Simulation summary

formula & symmetry & system & functional & remark & result \\
\hline
gas-phase ion-pair formation e⁻ + RhCp(CO)(OH2) → RhCp(CO)⁻ + H2O⁺ + e⁻ & - & - & ωB97M-V//ωB97X-D3(BJ) & not checked against measurements & thermochemical onset at 0 K 11.77 eV \\
alpha-quartz O2Si & - & Mg atom occupying a Si lattice site (Mg_{Si}), N↑ − N↓ equivalent to 1 μB at q = +1 and 0 μB at q = 0 & r2SCAN & it has rearranged away from the named sites; the same atoms are lower as another defect; the spin is unsure; such values missed their lab check & 1D effective phonon energy ħΩ, charge +1, +1/0 CCD 27 meV; lattice relaxation energy in charge state 0, starting from the relaxed structure of charge state +1 0.91 eV; electron–phonon coupling strength (Huang–Rhys factor) in charge state 0, from the geometry of charge state +1 23; 1D effective phonon energy ħΩ, charge 0, +1/0 CCD 28 meV; PL FWHM (0 K, electron capture, initial charge +1) 0.57 eV \\
the reaction CH3C(C)CHC(C)CH3* → CH3C(C)CHC(C)CH2* + H* on Ru(0001) & - & - & harmonic transition-state theory on RPBE//rev-vdW-DF2 & - & log10 k_fwd (s⁻¹) at 200 °C 1.3; log10 k_fwd (s⁻¹) at 300 °C 3.3; log10 k_fwd (s⁻¹) at 400 °C 4.8; log10 of the reverse rate coefficient in s⁻¹ per surface site at 300 °C, for unit coverages of the reacting species 5.6 \\
HfO2(-111) (monoclinic, hydroxylated, terminal OH 2.3/nm², bridging OH 2.3/nm²) & - & band of the torsion of OH bonded to Hf (one mode per cell) at the reacting site before the step O-H* + ZnEt2 → O-ZnEt* + C2H6, cell area 1.3 nm² & r2SCAN+rVV10 & such values missed their lab check in r2SCAN+rVV10 & harm. freq. 534 cm⁻¹; harmonic freq. (deuterated, H → D) 403 cm⁻¹ \\
the gas-phase dissociative electron attachment e⁻ + As(SH) → As⁻ + SH & - & - & B2GP-PLYP-D3(BJ)//ωB97X-D3(BJ) & not checked against measurements & thermochemical onset at 0 K 1.73 eV \\
W(CO)5* on W(110) & - & - & rev-vdW-DF2 & this method missed its lab check & formation energy referenced to solid W and gas-phase CH4, H2O and H2 4.63 eV \\
cubic O3Y2 & Ia-3 & Y vacancy (V_{Y}), charge +2, spin 3/2, on the Y site with 6 O at a mean 2.28 Å, about C2 symmetry, nucleus: O with 3 Y at 2.28 to 2.40 Å, with the most spin, mean of 2 alike & PBEsol on HSE06 geometries & the state is in doubt; the ground state is unsure & ¹⁷O Fermi contact term -7.04 MHz; uniaxial hyperfine constant b of the oxygen-17 nucleus (A∥ = a + 2b) -28.4 MHz; eQV_zz/h at the ¹⁷O nucleus -10.7 MHz; spin-up minus spin-down electron count in the atom's Voronoi cell 0.619 electrons \\
amorphous In-Zn oxide (In:Zn = 1:1) & - & In atom (neighbours O at 2.07, 2.14, 2.18 and 2.25 Å; H at 1.83 Å; nearest metal Zn at 2.98 Å; 1.83 Å from the defect) at an O vacancy holding two H (charge +1; as two H on metals; the missing O was bonded to 2 In and 1 Zn; nearest metals Zn at 1.8 Å, In at 2.1 Å, In at 2.2 Å, In at 3.2 Å and In at 3.4 Å) & LAK on r2SCAN geometries & a learned potential made the glass; the structure isn't a minimum in HSE06; this form is never the stable one in HSE06 & s-like net spin within the atom's PAW radius 0.001 electrons; p-electron spin moment of the atom within its PAW sphere 0.003 electrons; d spin density integrated over the atom's PAW sphere 0.003 electrons \\
O vacancy with 2 N in place of 2 O beside it near the interface of amorphous Al2O3 on bixbyite In2O3(001) & - & 0.1 Å from interface 1 on the amorphous Al2O3 side & HSE06 & one site in one model; this method missed its lab check & isotropic 14N hyperfine parameter at the most spin-polarized atom in charge state +1 28.4 MHz \\
loss of Cl⁺ from gas-phase VCl2⁺ leaving neutral VCl & - & - & ωB97M-V//ωB97X-D3(BJ) & not checked against measurements & ΔE_diss(0 K) 8.58 eV \\
elementary step CCHC* → CHC* + C* over Rh(111) in the presence of 13.9 preadsorbed O* per nm² & - & surface cell area 1.01 nm² & r2SCAN+rVV10//rev-vdW-DF2 & the same calculation in rev-vdW-DF2 missed its lab check on clean surfaces' barriers; an adsorbed atom has sunk below the surface; the saddle has no imaginary mode on a rigid slab; the surface itself rearranges; the layer rearranges into a higher form than its reference, and a lower one may exist; the barrier may be too low, as DFT didn't follow the whole path; the slab's lower magnetic state isn't used & reverse activation energy relative to the separately adsorbed products 2.69 eV \\
wurtzite AlN with Mg on 16.7% of the cation sites and Sn on 16.7% of the cation sites & - & stress-free, one quasi-random Al32Mg8Sn8N48 cell & r2SCAN & not checked against measurements & a-axis lattice parameter 3.213 Å; unit-cell dimension along the c axis 5.143 Å \\
TaCl4 surface species on a TaSi2(10-12) slab with silicon termination & - & - & rev-vdW-DF2 & some starts fell apart, so it may be short-lived & minimum adsorbate–surface Ta–Si distance 2.52 Å; shortest bond from adsorbate Ta to surface Ta 3.04 Å; minimum adsorbate–surface Cl–Si distance 2.23 Å; minimum adsorbate–surface Cl–Ta distance 2.62 Å; longest Ta–Cl bond in the adsorbed species 2.82 Å \\
antiperovskite CInY3 & - & r2SCAN lattice parameters and atomic positions & r2SCAN + spin-orbit coupling + Boltzmann transport with a constant mean free path & the same calculation in r2SCAN missed its lab check; its Fermi surface is small, so slight doping could change this greatly & effective carrier density derived from the magnitude of the averaged Hall coefficient at 295 K 0.0292 ×10²² cm⁻³; Hall mobility μH at 295 K per nanometer of mean free path 7.20 cm²/(V s) \\
pair of neutral S and Rh atoms in vacuum & - & lowest-energy state found, ratio of the interatomic potential to the unscreened nuclear repulsion & scalar-relativistic r2SCAN & not checked against measurements & screening function of the repulsive pair potential at 1.2 Å 0.00404; screening function of the repulsive pair potential at 1.3 Å 0.00252; screening function of the repulsive pair potential at 1.4 Å 0.00145; screening function of the repulsive pair potential at 1.5 Å 0.000680; screening function of the repulsive pair potential at 1.6 Å 0.000134; screening function of the repulsive pair potential at 1.8 Å -0.000501 \\
SiMe2Cl2 adsorbed on Si0.5Ge0.5(100)-(2×1), with one H on each dimer atom & - & coverage 0.82 per nm², intact & RPBE-D3//r2SCAN+rVV10 & not checked against measurements; one random arrangement of the alloy & binding energy to the surface (negative if bound) -0.32 eV \\
[Al(H2PO2)(H2O)5]2+ in water & - & octahedral, singlet, ligand bound by 1 O; ligand, in any protonation state: hypophosphite & ωB97M-V/SMD//B3LYP-D4 with no outer waters & - & HOMO eigenvalue -10.837 eV; lowest virtual orbital energy εL (possibly a diffuse state) 0.333 eV; ΔG_solv (implicit solvent) -959.3 kJ mol⁻¹; magnitude of the dipole moment with the center of mass as origin 14.34 D \\
second transition state in the aqueous cleavage of the Si-O bond of Si(OSiH3)2F-OSiH3 (a cluster model of SiO2) by HF with HCl & - & 3 further explicit waters, etchant at 1 mol/L, its parts already together, associative path; at this point: H transfer & ωB97M-V/SMD//B3LYP-D4 & - & Wiberg bond order (WBO) of the silicon–oxygen bond to the leaving group 0.46; intrinsic atomic orbital (IAO) charge on the Si center 1.96 e; IAO-derived partial atomic charge on the O being displaced -0.91 e \\
gas-phase reaction SbMeCl2 → SbCl2 + Me & - & - & a collision-limit estimate on ωB97M-V//PBE0-D3(BJ) & not checked against measurements & log10 of the upper limit to the high-pressure-limit rate constant (s⁻¹) at 200 °C -9.3; log10 of the upper limit to the high-pressure-limit rate constant (s⁻¹) at 300 °C -4.6; log10 of the upper limit to the high-pressure-limit rate constant (s⁻¹) at 400 °C -1.3 \\
gas-phase dissociation AlMe3(OMe2)⁻ (in loosely held pieces) → AlMe2(OMe2)⁻ (as loosely held pieces) + CH3 & - & - & ωB97M-V//ωB97X-D3(BJ) & not checked against measurements & ΔE_diss(0 K) 3.95 eV \\
OH-terminated amorphous Ta2O5 (4.7 OH nm⁻²) & - & trimethoxy(propyl)silane adsorbed, 1.27 nm² supercell & transition-state theory on r2SCAN+rVV10 & not checked against measurements; one patch of a glass that a learned potential made; the slab has a lower form & Arrhenius desorption activation energy of the intact molecule at 250 °C 1.50 eV; log10 of the attempt frequency for molecular desorption in s⁻¹ at 250 °C 21.6; log10 of the rate coefficient for molecular desorption in s⁻¹ at 150 °C 3.7; log10 of the rate coefficient for molecular desorption in s⁻¹ at 250 °C 7.1; log10 of the rate coefficient for molecular desorption in s⁻¹ at 350 °C 9.4; log10 of the rate coefficient for molecular desorption in s⁻¹ at 450 °C 11.1 \\
Si(110) with adsorbed H covering the rest of the surface & - & band of the umbrella of SiH3 bonded to Si (one mode per cell) at the reacting site after the step Si2H6(g) → Si2H5* + H* (at two bonded surface atoms (bare Si and bare Si)), cell area 1.3 nm² & PBEsol & not checked against measurements; the product may have lower forms; rough, from few k-points & IR band intensity per simulation cell (sum over both field directions parallel to the surface) 280 km/mol \\
bixbyite In2O3 & Ia-3 & Si migration by the vacancy mechanism, path: the lowest for long-range travel, on In's site, paired with a vacancy of In, charge -2 & r2SCAN & not checked against measurements & migration energy 2.16 eV \\
zinc-blende AsIn & - & C atom occupying an As lattice site (C_{As}), atoms exchanged with reservoirs of the pure elements & HSE06 & not checked against measurements & formation energy with the Fermi level at midgap 3.62 eV; most stable charge state with the Fermi level at midgap -1 e; energy of formation for net charge -1 with the electron chemical potential at the VBM 3.84 eV \\